First-principles data

Compound  Symmetry  Case  Theory  Electron affinity χ [eV]
Al2PSb  P3m1  (11-20) surface, 18.4 Å film  r²SCAN+D3(BJ)  3.83
Ga2AlN3  P3m1  (11-20) surface, 6.3 Å film  PBEsol  3.93
zinc-blende MgSe  F-43m  (110) surface, 6.3 Å film  PBEsol  3.36
GaAlBAs3  P3m1  (11-20) surface, 9.6 Å film  HSE06@PBE  4.11